Mg2Rh5GaSi2 (space group P4/mbm) was studied in r²SCAN, where its shear modulus μ equals 62.8 GPa, its elastic modulus (E) equals 168 GPa, its Poisson ratio (ν) equals 0.34, its theoretical density equals 7.87 g cm⁻³, its bulk modulus B equals 173 GPa and its elastic anisotropy (universal index) equals 0.95.

Within r²SCAN, Y2FeIrSi2 (space group P-4m2) is found to have a shear modulus μ of 67.3 GPa, an elastic modulus (E) of 167 GPa, a Poisson ratio (ν) of 0.24, a theoretical density of 7.26 g cm⁻³, a bulk modulus B of 106 GPa and an elastic anisotropy (universal index) of 0.45.

Ga4CuNi3Y2 (space group #115) was studied in r²SCAN, where its shear modulus μ equals 30.8 GPa, its elastic modulus (E) equals 85.0 GPa, its Poisson ratio (ν) equals 0.38, its theoretical density equals 7.14 g cm⁻³, its bulk modulus B equals 117 GPa and its elastic anisotropy (universal index) equals 1.4.

Within r²SCAN, AgCo2Y3 (space group #123) is found to have a shear modulus μ of 40.8 GPa, an elastic modulus (E) of 103 GPa, a Poisson ratio (ν) of 0.27, a theoretical density of 6.50 g cm⁻³, a bulk modulus B of 73.2 GPa and an elastic anisotropy (universal index) of 0.06.